Calculated properties

TPSS run on AuCu₂AsTe₄ [P4̄2m] (remark: doubtful: it includes the strain energy of another functional's geometry) finished: formation energy from the elements = 0.1 eV atom⁻¹
revPBE+D3(BJ) run on GaAl6As5Sb2 [R3m] finished: formation energy from the elements = -0.2 eV atom⁻¹
DFT-PBE run on ScAlN₂ [P3m1] finished: formation energy from the elements = -1.5 eV atom⁻¹
MACE-MPA-0 (machine-learned potential) run on Ti3W2Si3 [P63/mcm] finished: formation energy from the elements = -0.6 eV atom⁻¹